First-principles data

According to RPBE//rev-vdW-DF2, the reaction SiH3N(CH3)2* → N(CH3)2* + SiH3* on Ni/Si-terminated NiSi(111) precovered with 1.9 dmap per nm² (1.54 nm² cell, dmap: 1-dimethylamino-2-propoxide) (remark: the layer has a lower arrangement that the search missed; any barrier to entering the layer is left out) has an energy of the transition state relative to the gas-phase reactant of 0.45 eV.
At the optB88-vdW//rev-vdW-DF2 level, SiH2I2* → SiHI2* + H* on Si/Ti-terminated Ti5Si3(0001) (remark: the same calculation in rev-vdW-DF2 missed its lab check; the program warned about an electronic state; the barrier may be too low, as DFT didn't follow the whole path; it probably has a faster way to split) shows an energy of the transition state relative to the gas-phase reactant of -2.67 eV.
According to optB88-vdW//rev-vdW-DF2, the reaction H2O* → OH* + H* on Mo(321) precovered with 1.2 PhEt per nm² (1.67 nm² cell, PhEt: ethylbenzene) (remark: the same calculation in rev-vdW-DF2 missed its lab check on clean surfaces' barriers; any barrier to entering the layer is left out) has an energy of the transition state relative to the gas-phase reactant of -0.41 eV.
At the RPBE//rev-vdW-DF2 level, the reaction AlH3(N(CH3)3)* → AlH3* + N(CH3)3* on Al-terminated Al3Ta(110) precovered with 5.7 I per nm² (surface cell area 1.4 nm²) (remark: the surface itself rearranges; the layer rearranges into a higher form than its reference, and a lower one may exist; only an estimate, as no saddle converged) shows an energy of the transition state relative to the gas-phase reactant of 0.60 eV.
At the optB88-vdW//rev-vdW-DF2 level, the reaction SiH3N(CH3)2* → N(CH3)2* + SiH3* on Si-terminated CoSi2(111) precovered with 2.7 Me-amd per nm² (1.49 nm² cell, Me-amd: N,N'-dimethylacetamidinate) (remark: the same calculation in rev-vdW-DF2 missed its lab check on clean surfaces' barriers; the layer has a lower arrangement that the search missed; the layer rearranges into a higher form than its reference, and a lower one may exist; only an estimate, as no saddle converged) shows an energy of the transition state relative to the gas-phase reactant of 0.63 eV.
According to rev-vdW-DF2, the surface reaction CH3CH2I(ads) → CH2CH2I(ads) + H(ads) on Cp-covered Rh(111) (1.9 Cp nm⁻²) (surface cell area 1.57 nm²) (remark: this method missed its lab check on clean surfaces' barriers; any barrier to entering the layer is left out; only an estimate, as no saddle converged; further bonds break past the saddle) has an energy of the transition state relative to the gas-phase reactant of -0.36 eV.
According to rev-vdW-DF2, the decomposition of surface-bound SiH2I2 to surface-bound SiHI2 and H on Si-terminated PtSi(011) (b < a < c) bearing an Pt precoverage of 17.7 per nm² (surface cell area 1.58 nm²) (remark: this method missed its lab check on clean surfaces' barriers; the saddle is mainly another motion than the bond's breaking) has an energy of the transition state relative to the gas-phase reactant of -1.34 eV and an energy of the transition state less that on the clean surface, both relative to the gas of -1.10 eV.
At the optB88-vdW//rev-vdW-DF2 level, the reaction Al(CH3)2Cl* → Al(CH3)2* + Cl* on Al-terminated Al3Ti(110) precovered with 10.0 Cl per nm² (surface cell area 1.4 nm²) (remark: the same calculation in rev-vdW-DF2 missed its lab check on clean surfaces' barriers; the surface itself rearranges; counts from the reactant's rearranged layer; may include a further rebuilding of the surface) shows an energy of the transition state relative to the gas-phase reactant of 2.54 eV.